Simulation summary

Calculations on a C atom (in C6H14O3V; bonded to H, O and 2 C; one of 2 alike) of the adsorbed product of the step N-H* + VO(OiPr)3 → N-VO(OiPr)2* + iPrOH on NH2/NH-terminated β-Si3N4(0001) with 6.0 NH2 nm⁻² and 6.0 NH nm⁻² (adsorbed at an areal density of 0.67/nm²) with HSE06 ΔSCF on r2SCAN+rVV10 geometries (remark: its lab check passed, but had no case like this; the product may have lower forms) yield a core-level C 1s binding energy (from the vacuum level of the adsorbate-free surface, calibrated to one measured line) of 290.79 eV.

With PBEsol on r2SCAN+rVV10 geometries, we obtain for a short-circuited Pt(111)/Hf0.5Zr0.5O2(111)/Pt(111) capacitor with the film in the ferroelectric Pca2_1 phase (6 cation planes thick, ordered alloy, fcc Pt strained to fit the film, abrupt single-domain model, polarization counted from cubic fluorite, with Si in place of all the outermost cations at its top interface, at the top electrode) (remark: the same calculation in r2SCAN+rVV10 missed its lab check; an electrode reconstructed; rough, as the potential in the film isn't linear; includes any change in the interface's bonding) a change in the electron barrier on polarization switching (pointing away from the electrode minus toward it) of 1.61 eV.

With transition-state theory on RPBE with r2SCAN+rVV10's prefactor, we obtain for a single Cr adatom at an A step (with a square microfacet) of Ir(111) (remark: the same calculation in r2SCAN+rVV10 missed its lab check on barriers; only a scale, as the barrier is under 3 kT) a rate per path of hopping on the terrace (400 °C) of 1.4e+11 s⁻¹.

Calculations on Ir_Ta substitutional defect in amorphous Ta50N32O18 (sample mean, one value per site) with RPBE on r2SCAN geometries (remark: not checked against measurements; a learned potential made the glass; only 2 sites gave a value; sites were chosen for an easy hop of the host's atom) yield a binding energy to a neighbouring Ta vacancy (positive if they attract) of -0.15 eV.

With DLPNO-CCSD(T)/CBS//B3LYP-D4 plus ωB97M-V/SMD solvation, we obtain for the silicon nitride wet-etch step in which aqueous HF with HCl breaks the Si-N bond of the model cluster Si(NH2)F2-NHSiH3 (3 extra explicit H2O, [preassociated etchant] = 1 M, associative mechanism) (remark: this method missed its lab check) a Gibbs energy of the fourth transition state relative to the separated reactants (Si-N breaks and H transfer, 25 °C) of -53.4 kJ/mol and a Gibbs energy of the product complex relative to the separated reactants (25 °C) of -120.7 kJ/mol.

Calculations on cleavage of the Si–O bond in Si(CH3)2(OH)-OSi(OH)3, a molecular model of low-k organosilicate glass, by aqueous H3PO4 + H3O⁺ (3 extra explicit H2O, [preassociated etchant] = 1 M, associative mechanism) with r2SCAN-D4/SMD//B3LYP-D4 (remark: this method missed its lab check; the change with temperature is unreliable) yield a log10 of the Eyring rate per bond in s⁻¹ (80 °C, 1 mol/L of preassociated etchant) of -2.9 and a log10 of the Eyring rate per bond in s⁻¹ (160 °C, 1 mol/L of preassociated etchant) of -1.9.

Calculations on cobalt-site potassium in CoSi2 (cobalt disilicide) (Fm-3m) with r2SCAN meta-GGA (remark: not checked against measurements) yield a solution energy (against bulk K and bulk Co) of 6.51 eV.

With PW6B95-D3(BJ)//ωB97X-D3(BJ), we obtain for the vapor-phase conversion of SiHCl(CH3)2 and Al(CH3)3 into SiH(CH3)3 and Al(CH3)2Cl by exchange of ligands (remark: not checked against measurements) an activation enthalpy at 298 K (from separated reactants, singlet path) of 68.7 kJ/mol.

Calculations on an N atom (in N2, which has no bond to the surface; bonded to N; one of 2 alike) of reacted N2O (split into N2 (with no bond to the surface) and O (on Si)) on Si(100)-(2×1):H,NH2 with one of each on every dimer and all NH2 along the same edge of the row (adsorbed at an areal density of 0.85/nm²) with r2SCAN on r2SCAN+rVV10 geometries (remark: other products may be lower) yield a Bader charge of N (ground state) of -0.06 e.

With DD-PBE0 on HSE06 geometries, we obtain for magnesium-site zinc in MgO (magnesia) (charge +1, spin 1/2, about D2h symmetry, nucleus: Mg with 6 O at 2.07 to 2.13 Å, 2.13 Å from the atom with the most spin, mean of 4 alike) (remark: the isotropic part lacks core polarization) an isotropic ²⁵Mg hyperfine coupling a of 1.15 MHz and an axial ²⁵Mg hyperfine coupling b (A∥ = a + 2b) of 0.07 MHz.

Calculations on the reaction Ru(CH3)Cp(CO)2* → Ru(CH2)Cp(CO)2* + H* on Ru(0001) precovered with 10.1 O per nm² (slab cell with a surface area of 1.59 nm²) with rev-vdW-DF2 yield a C-H distance in the transition state (breaking bond) of 1.90 Å, a magnitude of the transition state's imaginary frequency (rigid slab) of 569 cm-1, a net Bader charge on the adsorbate in the transition state of 0.08 e and a zero-point correction to the forward barrier of -0.19 eV.

With HSE06-D3(BJ)//r2SCAN+rVV10, we obtain for the reaction O-H* + TiCp(NMe2)3 → O-Ti(C5H5)(NMe2)2* + HNMe2 (first ligand exchange) on α-cristobalite SiO2(101) with 4.9 single silanols per nm² (1.63 nm² cell) (remark: r2SCAN+rVV10 missed its lab check on barriers; a barrierless path may exist; a higher saddle may lie on the way; includes a rearrangement after desorption; the saddle covers only a later part of the step) an overall barrier (largest rise from any state to a later one, desorption included) of 0.27 eV.

With r2SCAN+rVV10, we obtain for the band of the symmetric Mo-O stretch of O bonded to Al and Mo (one mode per cell) at the reacting site after the step MoO2Cl2 → MoO2Cl* + Cl* on bare (111)-oriented Al (1.1 nm² per periodic cell) (remark: the product may have lower forms) a mean length of the stretching bonds of 1.850 Å and a Cartesian force constant between the bond's two atoms (along the bond) of 20.3 eV/Å².

With rev-vdW-DF2, we obtain for the reaction Mo(PhEt)2* → Mo(PhEt)* + PhEt* on Mo(321) precovered with 5.4 CO per nm² (1.67 nm² cell, PhEt: ethylbenzene) (remark: this method missed its lab check on clean surfaces' barriers) an energy of the transition state relative to the gas-phase reactant of -3.79 eV and an energy of the transition state less that on the clean surface, both relative to the gas of 1.64 eV.

Calculations on monoclinic Hf0.5Zr0.5O2 of space group P21/c doped with Gd (6.25% of cation sites) and Si (3.12% of cation sites), compensated by vacancies on 1.56% of O sites (fully relaxed, single Zr15Hf14Gd2SiO63 SQS) with DFT-LDA (remark: not checked against measurements) yield a mean optical permittivity of 5.00.

Calculations on the silicon-tungsten pair (Si_Hf–W_Hf) in HfZrO4 (hafnium zirconate) (Pc) (polar orthorhombic phase, Hf and Zr in alternate (001) planes, charge +2, C1 symmetry, local vibrational mode: the 3rd highest of 3 found about its light atoms) with r2SCAN meta-GGA (remark: its lab check passed, but had no case like this; may lie within the host's longitudinal optical band) yield a harmonic wavenumber of 819 cm-1, a harmonic wavenumber (96-site cell, one k-point) of 844 cm-1 and a harmonic wavenumber (³⁰Si in place of ²⁸Si at the defect's Si) of 809 cm-1.

Calculations on gaseous GaH2(NEtMe) (name: (ethylmethylamido)dihydridogallium) with binary-encounter-Bethe (BEB) theory on G0W0 levels//ωB97X-D3(BJ) (remark: not checked against measurements) yield a total electron-impact ionization cross section at 10 eV of 0.243 Å², a total electron-impact ionization cross section at 12 eV of 0.736 Å², a total electron-impact ionization cross section at 15 eV of 2.26 Å², a total electron-impact ionization cross section at 20 eV of 5.71 Å², a total electron-impact ionization cross section at 30 eV of 10.6 Å² and a total electron-impact ionization cross section at 50 eV of 14.5 Å².

Calculations on an O atom (bonded to 3 In and 1 Zn at 2.03 to 2.21 Å) in amorphous In-Ga-Zn oxide (In:Ga:Zn = 10:1:1) (defect-free, quenched sample 7) with r2SCAN with semicore states (remark: such values missed their lab check; a learned potential made the glass) yield a quadrupole coupling C_Q of ¹⁷O of 2.08 MHz.

Calculations on Ca on Ga's site next to Mg on Ga's site in wurtzite GaN (P63mc) (charge 0, spin 1, about C1 symmetry, nucleus: Ga with 4 N at 1.92 to 1.96 Å, 4.02 Å from the atom with the most spin) with HSE06 hybrid DFT (remark: the isotropic part lacks core polarization) yield an isotropic ⁶⁹Ga hyperfine coupling a of -50.2 MHz and an axial ⁶⁹Ga hyperfine coupling b (A∥ = a + 2b) of 0.85 MHz.

Calculations on an O atom (bonded to 3 In; 3.79 Å from the defect) at interstitial H (charge -1; as a hydroxyl; nearest metals In at 2.5 Å, In at 2.6 Å, In at 2.8 Å, In at 2.8 Å and In at 3.0 Å) in In2O3 with an amorphous structure with r2SCAN meta-GGA (remark: such values missed their lab check; a learned potential made the glass; it may ionize in a larger cell; metals trap two of the electrons, and in HSE06 such forms are almost never as stable as charge +1; includes a lasting rearrangement of the glass) yield a quadrupole coupling C_Q of ¹⁷O of 3.25 MHz and a field-gradient asymmetry η of 0.73.

With PBEsol ΔSCF on r2SCAN geometries, we obtain for a Hf atom (bonded to 6 O at 2.01 to 2.23 Å; 2.1 Å from the defect's centre; 3.1 Å into the orthorhombic Hf0.5Zr0.5O2 from the electrode's outer plane that the polarization points away from) at an O vacancy (1.4 Å outside the electrode's outer plane that the polarization points away from) in a stack of orthorhombic Hf0.5Zr0.5O2 between W(001) electrodes with 6.0 more O per nm² (remark: atoms' shifts narrowly missed their lab check; one small model of the interface; the stack has a lower, rebuilt form; atoms move off their sites; the defect has rebonded away from its first site; the shift's zero is unsure by a few tenths of an eV; the frozen core made Hf's shifts 21% too large in test molecules) a core-level Hf 4f binding-energy shift (relative to the mean line 3 to 5.5 Å from the metal in the orthorhombic Hf0.5Zr0.5O2 without the defect) of -0.27 eV, an initial-state part of the Hf 4f shift (relative to the mean line 3 to 5.5 Å from the metal in the orthorhombic Hf0.5Zr0.5O2 without the defect) of -0.16 eV and a final-state (screening) part of the Hf 4f shift (relative to the mean line 3 to 5.5 Å from the metal in the orthorhombic Hf0.5Zr0.5O2 without the defect) of -0.11 eV.

With HSE06 (relaxed in HSE06), we obtain for an H at an O vacancy site in amorphous In Sn oxide with In and Sn in the atomic ratio 1:1 (site-averaged value) (remark: a learned potential made the glass; not checked against measurements; leaves out levels buried in the valence band, so may be too shallow; some of its traps are shallow in r2SCAN, and may ionise in a larger cell) a filled Kohn-Sham defect level relative to the conduction band minimum (charge -1) of -0.67 eV.

Calculations on a C atom (in C12H33HfN4; bonded to 3 H and C; one of 4 alike) of reacted Hf(NEtMe)4 (turned into C12H33HfN4 (with H from the slab, on O)) on amorphous HfO2 with 6.7 OH per nm² (coverage 0.42 per nm²) with HSE06 ΔSCF on r2SCAN+rVV10 geometries (remark: not checked against measurements; one small patch, and a learned potential made the glass; other products may be lower) yield a core-level C 1s binding-energy shift (relative to C bonded to 3 H and C in gaseous Hf(NEtMe)4) of -0.75 eV.

With HSE06 hybrid DFT, we obtain for silicon-site osmium in 4H-carborundum (P6_3mc) (4H polytype, charge +1, spin 1/2, on the quasi-cubic site of Si, about Cs symmetry, nucleus: Si with 4 C at 1.88 to 1.90 Å, 3.15 Å from the atom with the most spin) (remark: the isotropic part lacks core polarization) a principal ²⁹Si hyperfine value (smallest in size) of 2.35 MHz, a principal ²⁹Si hyperfine value (middle in size) of 3.31 MHz and a principal ²⁹Si hyperfine value (largest in size) of 3.53 MHz.